DFT results

MACE-MPA-0+D3(BJ) (machine-learned potential) gives MgCd3O4 (space group P-43m) an atomic volume of 15.3 Å³/atom.
PBE0 predicts that Sb incorporated on the Ru sublattice (Sb_{Ru}) in KLaRu2O6 (space group Amm2) (1 in 6) has a calculated largest gap near EF of 1.278 eV, a calculated HOMO-LUMO gap of 1.278 eV and a maximum site-projected spin moment of 1.000 Bohr magnetons.